{"formula": "Bi2Sb2S3Te3", "sg": "Cm", "xc": "r2SCAN", "remark": "doubtful: the gap is so narrow that the bands may be inverted", "harmonic mean of the directional hole effective masses [m0]": 0.158}
{"formula": "CaNi2O4", "sg": "I41/a", "xc": "r2SCAN", "harmonic mean of the directional hole effective masses [m0]": 2.084, "highest spin moment of any atom [μB]": 0.849}
{"formula": "Ca3MgCl8", "sg": "C2/m", "xc": "PBE+D3(BJ)", "harmonic mean of the directional hole effective masses [m0]": 1.296, "polycrystalline shear modulus in the Voigt-Reuss-Hill approximation [GPa]": 10.00, "polycrystalline Young's modulus (Hill) [GPa]": 25.32, "highest Gamma-point phonon wavenumber of the calculated cell [cm-1]": 300.1, "E_mix (ref. MgCl2 and CaCl2, both P-3m1) [meV/atom]": 14.41, "Hill-averaged Poisson ratio": 0.266}
{"formula": "Sn3S2Se4", "sg": "R3", "xc": "PBE+D3(BJ)", "harmonic mean of the directional hole effective masses [m0]": 0.714}
{"formula": "La8O4SeS7", "sg": "P1", "xc": "PBEsol+D3(BJ)", "remark": "doubtful", "harmonic mean of the directional hole effective masses [m0]": 0.860}
{"formula": "GeSb2Se2Te2", "sg": "R3m", "xc": "WC", "harmonic mean of the directional hole effective masses [m0]": 0.288}
{"formula": "SnMgO2", "sg": "Aem2", "xc": "GLLB-SC", "remark": "doubtful", "harmonic mean of the directional hole effective masses [m0]": 1.466}
{"formula": "Sn2SiGeS8", "sg": "C2", "xc": "PBEsol", "harmonic mean of the directional hole effective masses [m0]": 0.808, "E_mix (ref. SiGe3S8 and Sn3SiS8, both C2) [meV/atom]": -7.205}
{"formula": "disilicon dinitride oxide", "sg": "Cmc2_1", "xc": "WC", "harmonic mean of the directional hole effective masses [m0]": 2.321}
{"formula": "CoBr2Cl", "sg": "Cmcm", "xc": "rev-vdW-DF2", "remark": "doubtful", "harmonic mean of the directional hole effective masses [m0]": 3.288}
{"formula": "LiInTe2", "sg": "I4/mcm", "xc": "PBE", "harmonic mean of the directional hole effective masses [m0]": 0.432}
{"formula": "Al4SiO8", "sg": "C2/m", "xc": "RPBE", "harmonic mean of the directional hole effective masses [m0]": 4.499}
{"formula": "SnSSe", "sg": "Cm", "case": "isolated sheet, 1 monolayer", "xc": "vdW-DF", "harmonic mean of the directional hole effective masses [m0]": 0.446}
{"formula": "HfSn2S6", "sg": "C2/m", "case": "isolated sheet, N = 2 layers", "xc": "PBE+D3(BJ)", "harmonic mean of the directional hole effective masses [m0]": 0.416}
{"formula": "Al3In2GaN6", "sg": "P1", "xc": "PBE", "harmonic mean of the directional hole effective masses [m0]": 0.521, "polycrystalline shear modulus in the Voigt-Reuss-Hill approximation [GPa]": 91.77, "polycrystalline Young's modulus (Hill) [GPa]": 232.2, "highest Gamma-point phonon wavenumber of the calculated cell [cm-1]": 684.3, "E_mix (ref. AlGaN2 and AlInN2, both Cm) [meV/atom]": -6.379, "Hill-averaged Poisson ratio": 0.265}
{"formula": "Sc4Y2AlGaN8", "sg": "Fmmm", "xc": "SCAN", "harmonic mean of the directional hole effective masses [m0]": 0.407}
{"formula": "LiAgMgC2O6", "sg": "P1", "xc": "PBEsol", "remark": "doubtful", "harmonic mean of the directional hole effective masses [m0]": 3.534}
{"formula": "In2Ga6P6SbAs", "sg": "P1", "xc": "PBEsol", "harmonic mean of the directional hole effective masses [m0]": 0.131, "E_mix (ref. InGa3P3As and InGa3P3Sb, both P1) [meV/atom]": 2.651}
{"formula": "Ge2SSe", "sg": "P2_1/m", "xc": "GLLB-SC", "harmonic mean of the directional hole effective masses [m0]": 0.525}
{"formula": "Cd2AsPSe6", "sg": "R3", "xc": "rVV10", "remark": "doubtful", "harmonic mean of the directional hole effective masses [m0]": 0.629}
{"formula": "Li4SiGeO6", "sg": "Cm", "xc": "PBE", "harmonic mean of the directional hole effective masses [m0]": 2.760}
{"formula": "Cs2Zn2B2As3PO16", "sg": "P1", "xc": "LDA", "remark": "doubtful", "harmonic mean of the directional hole effective masses [m0]": 6.512}
{"formula": "zirconium tetrabromide", "sg": "P2/c", "xc": "TPSS", "remark": "doubtful", "harmonic mean of the directional hole effective masses [m0]": 1.182}
{"formula": "gallium telluride", "sg": "R3m", "case": "isolated sheet, 1 monolayer", "xc": "rSCAN", "harmonic mean of the directional hole effective masses [m0]": 1.990}
{"formula": "Sn2S3Se", "sg": "Cm", "case": "isolated sheet, N = 4 layers", "xc": "r²SCAN+D3(BJ)-ATM", "remark": "doubtful", "harmonic mean of the directional hole effective masses [m0]": 0.481}
{"formula": "YGaO3", "sg": "R3c", "xc": "PBEsol", "harmonic mean of the directional hole effective masses [m0]": 2.412, "polycrystalline shear modulus in the Voigt-Reuss-Hill approximation [GPa]": 68.68, "polycrystalline Young's modulus (Hill) [GPa]": 178.1, "highest Gamma-point phonon wavenumber of the calculated cell [cm-1]": 666.6, "E_mix (ref. Y2O3 and Ga2O3, both R-3c) [meV/atom]": 3.455, "Hill-averaged Poisson ratio": 0.296}
{"formula": "Zn2HfSnO6", "sg": "R3", "xc": "WC", "remark": "doubtful", "harmonic mean of the directional hole effective masses [m0]": 3.836}
{"formula": "MgCdSn2O6", "sg": "Pmc21", "xc": "PBE", "remark": "doubtful", "harmonic mean of the directional hole effective masses [m0]": 2.071}
{"formula": "Cs2SiCl5F", "sg": "I4mm", "xc": "r²SCAN+rVV10", "remark": "doubtful", "harmonic mean of the directional hole effective masses [m0]": 2.075}
{"formula": "Hf2Zr3S10", "sg": "C2/m", "case": "isolated sheet, 1 monolayer", "xc": "vdW-DF-cx", "remark": "doubtful: differences from other cells or methods may come from unequal k-meshes, smearings or other settings", "harmonic mean of the directional hole effective masses [m0]": 0.249}
{"formula": "lithium thiogermanate", "sg": "Cmcm", "xc": "PBE", "remark": "doubtful", "harmonic mean of the directional hole effective masses [m0]": 1.132}
{"formula": "indium monotelluride", "sg": "P-6m2", "case": "isolated sheet, N = 2 layers", "xc": "PBE+D3(BJ)", "harmonic mean of the directional hole effective masses [m0]": 1.343}